First-principles data

CuZnF5 (No. 14) by DFT (r2SCAN) (remark: without LO-TO splitting) => highest zone-center phonon 605 cm⁻¹